Calculated properties

At the AM05 level, BaHOBr (space group #186) shows a calculated smallest valence-to-conduction band gap at the same k-point of 4.609 eV.
According to MACE-MPA-0 (machine-learned potential), MgZn3O4 (space group P-4m2) has a minimum optical phonon frequency ω_min at the Γ point (imaginary modes negative) of 103.3 cm-1.
According to GGA-PBEsol, Sn3NbGa2N2 (space group P3m1) (remark: without LO-TO splitting) has a highest Γ-point phonon frequency of 506 cm-1.
According to HSE06 hybrid DFT, Ni8N (space group Fm-3m) has a magnetic moment per atom of 0.60 μB/atom.